{"formula": "orthorhombic CsHg2GaSe4", "sg": "I222", "case": "(0 1 0) surface plane, 12.4 Å thick film", "xc": "SevenNet-0 (machine-learned potential)", "surface formation energy [J/m^2]": 0.1}
{"formula": "trigonal CsInBiH", "sg": "P3m1", "case": "(11-20) surface plane, 9.5 Å thick film", "xc": "AM05", "surface formation energy [J/m^2]": 0.3}